First-principles data

## Ca5Pd2Ge (space group I4/mcm)
r²SCAN results
modulus of rigidity (G): 20 GPa
elastic modulus (E): 51 GPa

## Cs6Cu3FeTa2Se4S8 (space group Fddd)
r²SCAN results
modulus of rigidity (G): 7 GPa
elastic modulus (E): 19 GPa

## Ba3La4Ge13 (space group Cmcm)
r²SCAN results
modulus of rigidity (G): 20 GPa
elastic modulus (E): 53 GPa

## Hf2TiAl (space group I4/mmm)
r²SCAN results
modulus of rigidity (G): 64 GPa
elastic modulus (E): 161 GPa

## Ca2GeO4 (space group Fd-3m)
r²SCAN results
modulus of rigidity (G): 71 GPa
elastic modulus (E): 183 GPa

## NaMgAl13Te20 (space group P1)
r2SCAN+rVV10 results
modulus of rigidity (G): 16 GPa
elastic modulus (E): 38 GPa

## CaGe3 (space group R-3m)
r2SCAN+rVV10 results
modulus of rigidity (G): 45 GPa
elastic modulus (E): 109 GPa

## Ti13Mo6N21 (space group P-31m)
r²SCAN results
modulus of rigidity (G): 177 GPa
elastic modulus (E): 437 GPa

## Al7O2 (space group P-3m1)
r2SCAN+rVV10 results
modulus of rigidity (G): 57 GPa
elastic modulus (E): 147 GPa

## Ba2SrBeO4 (space group C2/c)
r2SCAN+rVV10 results
modulus of rigidity (G): 36 GPa
elastic modulus (E): 94 GPa

## CrTa16Mo7O48 (space group Cm)
r2SCAN+U results
modulus of rigidity (G): 87 GPa
elastic modulus (E): 223 GPa

## CaCu2S2 (space group P-3m1)
r2SCAN+rVV10 results
modulus of rigidity (G): 38 GPa
elastic modulus (E): 101 GPa

## CrSb2O6 (space group P-3)
r2SCAN+U results
modulus of rigidity (G): 88 GPa
elastic modulus (E): 226 GPa

## BaThSbS (space group P4/nmm)
r2SCAN+rVV10 results
modulus of rigidity (G): 31 GPa
elastic modulus (E): 81 GPa

## brownmillerite Ca2MnAlO5
r2SCAN+U results
modulus of rigidity (G): 66 GPa
elastic modulus (E): 170 GPa

## HfTi3C3N (space group P2_1/m)
r²SCAN results
modulus of rigidity (G): 205 GPa
elastic modulus (E): 487 GPa

## LaRh2Al3 (space group P6/mmm)
r²SCAN results
modulus of rigidity (G): 55 GPa
elastic modulus (E): 144 GPa

## GaSnO2 (space group R-3m)
r²SCAN results
modulus of rigidity (G): 62 GPa
elastic modulus (E): 163 GPa

## Cs2La4Y2Ge5Se7 (space group P1)
GGA-PBEsol results
modulus of rigidity (G): 17 GPa
elastic modulus (E): 45 GPa

## ordered MgW0.5Mo0.5N2 (space group Pmmn)
r²SCAN results
modulus of rigidity (G): 208 GPa
elastic modulus (E): 496 GPa

## Ag2Au3Sc5O10 (space group Cmcm)
r²SCAN results
modulus of rigidity (G): 44 GPa
elastic modulus (E): 120 GPa

## AcBeGe (space group P6_3/mmc)
r²SCAN results
modulus of rigidity (G): 61 GPa
elastic modulus (E): 143 GPa

## Al4Ge9SiO26 (space group P1)
r2SCAN+rVV10 results
modulus of rigidity (G): 152 GPa
elastic modulus (E): 381 GPa

## KCaBiF6 (space group Cmcm)
r²SCAN results
modulus of rigidity (G): 31 GPa
elastic modulus (E): 81 GPa

## Al2SiS2 (space group R-3m)
r2SCAN+D4 results
modulus of rigidity (G): 21 GPa
elastic modulus (E): 53 GPa

## ZnTiN2 (space group P-4m2)
r²SCAN results
modulus of rigidity (G): 65 GPa
elastic modulus (E): 173 GPa

## ThNiCu2 (space group R-3m)
r²SCAN results
modulus of rigidity (G): 41 GPa
elastic modulus (E): 112 GPa

## Tl3Al5O12 (space group Ia-3d)
r²SCAN results
modulus of rigidity (G): 83 GPa
elastic modulus (E): 212 GPa

## Ga3CrO6 (space group P21/m)
r2SCAN+U results
modulus of rigidity (G): 82 GPa
elastic modulus (E): 213 GPa

## YZn2 (space group Imma)
r²SCAN results
modulus of rigidity (G): 46 GPa
elastic modulus (E): 115 GPa

## MnIn17Ga18As35S (space group Pm)
r2SCAN+rVV10 results
modulus of rigidity (G): 35 GPa
elastic modulus (E): 90 GPa

## Bi2HgO4 (space group C2/m)
r2SCAN+D4 results
modulus of rigidity (G): 23 GPa
elastic modulus (E): 58 GPa